* HfMo2N2 [Immm]: r2SCAN density ρ 11.07 g/cm³, average nearest-neighbor distance 2.184 Å, lattice constant a 3.022 Å, unit-cell edge length b 4.330 Å, c-axis lattice parameter 9.137 Å, mean distance between the molybdenum site and the 4 closest atoms 2.181 Å